1. near-interface C dangling bond with three Si back-bonds at SiO$_2$ on both polar faces of 4H-SiC, in model 3, 0.8 Å into the 4H-SiC from interface 2, the C face, (000-1), of 4H-SiC against SiO2, total charge 0, reaction: C• + H2 → C-H + H: RPBE (remark: one path at one site in one model; the same calculation in HSE06 missed its lab check) forward energy barrier 0.03 eV, energy of the transition state relative to the final state 0.06 eV, ΔE$_{rxn}$ -0.03 eV
2. a Si dangling bond (backed by two Si and one O) near the interface of SiO2 on Si(001), 1.2 Å into the Si from interface 1, total charge 0, reaction: Si-H → bare Si + H in a nearby bond: HISS (remark: one path at one site in one model; the same calculation in HSE06 missed its lab check) forward energy barrier 3.21 eV, energy of the transition state relative to the final state 0.59 eV, ΔE$_{rxn}$ 2.62 eV